DFT results

Q: What does DFT (r2SCAN) give for LaCoH₆ in R-3m, No. 166 (-1.5% (0001) biaxial strain)?
A: The strain normal to the (0001) plane is 0.977 %.

Task: estimate the DFT (r2SCAN) result for CaAu₂AgZn₂ in P-3m1, No. 164 (-3% (0001) biaxial strain).
Answer: strain normal to the (0001) plane 4.661 %

Task: estimate the r²SCAN+D3(BJ) result for ZrTi₂Se₆ in R-3, No. 148 (+3% (0001) biaxial strain).
Answer: strain normal to the (0001) plane -1.670 %

Task: estimate the r²SCAN+D3(BJ) result for GaBNAs in P-6m2, No. 187 (-1% (0001) biaxial strain).
Answer: strain normal to the (0001) plane 0.200 %

Q: What does r²SCAN+D3(BJ) give for HfSSe in P3m1 (-4.5% biaxial strain in the (0001) plane)?
A: The strain normal to the (0001) plane is 1.794 %.

Q: What does DFT (r2SCAN) give for In₂GaAlO₆ in P-6m2, No. 187 (+1.6% (0001) biaxial strain)?
A: The strain normal to the (0001) plane is -1.472 %.

Q: What does DFT (r2SCAN) give for Cs₄ZnP₂ in R-3m, No. 166 (+1.6% (0001) biaxial strain)?
A: The strain normal to the (0001) plane is -0.625 %.

Q: What does DFT (r2SCAN) give for CsNaMoCl₆ in P312, No. 149 (+1.2% (0001) biaxial strain)?
A: The strain normal to the (0001) plane is -1.325 %.